Computed values

zinc-blende GaAs (space group F-43m), Ga on As's site next to N on As's site, charge -1, spin 1/2, about C1 symmetry, nucleus: As with 4 Ga at 2.45 to 2.50 Å, 4.0 Å from the atom with the most spin / DD-PBE0 on HSE06 geometries (remark: the isotropic part lacks core polarization) / A_iso(⁷⁵As) 49.8 MHz / ⁷⁵As dipolar hyperfine coupling A_dip (A∥ = A_iso + 2A_dip) 18.5 MHz